First-principles data

Crystal  Space group  Theory  Result
FePt₃Au₂  C2/m  r²SCAN  mean interatomic distance between platinum and its 12 nearest neighbouring atoms 2.808 Å; mean interatomic distance between gold and its 12 nearest neighbouring atoms 2.830 Å
Pd2Pt8Ag  C2/m  r²SCAN  mean interatomic distance between platinum and its 12 nearest neighbouring atoms 2.792 Å
CoPt₃Cu₅  Fmm2  r²SCAN  mean interatomic distance between platinum and its 12 nearest neighbouring atoms 2.653 Å
Co₂Ni₃Pt₅Cu₆  P1  PBEsol  mean interatomic distance between platinum and its 12 nearest neighbouring atoms 2.620 Å
Ti₃Ru₃Ir₂PtSn₃  Imm2  r²SCAN  mean interatomic distance between platinum and its 12 nearest neighbouring atoms 2.838 Å
Fe₂Co₃Pt₂  C2/m  PBEsol  mean interatomic distance between platinum and its 12 nearest neighbouring atoms 2.603 Å
AgPt₃Cu₂Al₁₀  Amm2  r²SCAN  mean interatomic distance between platinum and its 12 nearest neighbouring atoms 2.764 Å
Nb₈Ni₃Pt  C2/m  r²SCAN  mean interatomic distance between platinum and its 12 nearest neighbouring atoms 2.781 Å; mean interatomic distance between nickel and its 12 nearest neighbouring atoms 2.766 Å
Fe2Pd2NiPt5  P1  r²SCAN  mean interatomic distance between platinum and its 12 nearest neighbouring atoms 2.735 Å
Nb₂CoPtGe₂  Pmc2₁  r²SCAN  mean interatomic distance between platinum and its 12 nearest neighbouring atoms 2.772 Å
MgScPd₅Pt  I2₁2₁2₁  r²SCAN  mean interatomic distance between platinum and its 12 nearest neighbouring atoms 2.793 Å
Ni₃Pt₅Pd₆Al₂  C2  r²SCAN  mean interatomic distance between platinum and its 12 nearest neighbouring atoms 2.717 Å; mean interatomic distance between nickel and its 12 nearest neighbouring atoms 2.705 Å